First-principles data

A surface Ru atom (bonded to 9 Ru, and to C of the adsorbate; 1.1 Å below the adsorbate-free surface's top heavy atom) beside intact adsorbed CpH on Ru(0001), with a quarter layer of O in hcp hollows (2×2) (coverage 0.99 per nm²) was studied in PBEsol ΔSCF on r2SCAN+rVV10 geometries (remark: its lab check passed, but had no case like this; a bond of the surface opens), where its BE(Ru 3d5/2) relative to the Fermi edge with single-line experimental calibration equals 279.65 eV and its binding energy offset of the ruthenium 3d5/2 photoemission peak from the substrate's own peak equals -0.34 eV.
Within HSE06 ΔSCF on r2SCAN+rVV10 geometries, a Ru atom (in CHO2Ru; bonded to 2 O, and to 2 O of the surface) of the adsorbed product of the step O-Ru(C5H5)* + HCOOH → O-Ru(O2CH)* + CpH (earlier: RuCp2 binds at O-H and loses Cp as CpH) on silanol-terminated SiO2 (α-cristobalite, (101) face) with 4.9 single ≡Si–OH sites per nm² (coverage 0.61 per nm²) (remark: its lab check passed, but had no case like this; its calibration, in a metal, may not carry over; the product may have lower forms; about the mean of a spin-split line; less sure for a transition metal in a compound) is found to have a Ru 3d5/2 BE (vs. E_vac of the adsorbate-free surface, one-point calibration to experiment) of 288.11 eV.
A Ru atom (bonded to 10 C, and to Hf of the surface) of intact adsorbed RuCp2 on amorphous HfO2 with 6.7 F per nm² (coverage 0.84 per nm²) was studied in PBEsol ΔSCF on r2SCAN+rVV10 geometries (remark: its lab check passed, but had no case like this; one small patch, and a learned potential made the glass; the surface is metastable, as it has a lower form; its calibration, in a metal, may not carry over; less sure for a transition metal in a compound), where its Ru 3d5/2 BE (vs. E_vac of the adsorbate-free surface, one-point calibration to experiment) equals 286.17 eV.
Within r2SCAN ΔSCF on r2SCAN+rVV10 geometries, a Ru atom (bonded to 8 C, and to Cu of the surface) of intact adsorbed RuCpEt(CO)2 on clean (111) surface of copper (coverage 1.14 per nm²) (remark: its lab check passed, but had no case like this; its calibration, in a metal, may not carry over; less sure for a transition metal in a compound) is found to have a BE(Ru 3d5/2) relative to the Fermi edge with single-line experimental calibration of 280.74 eV.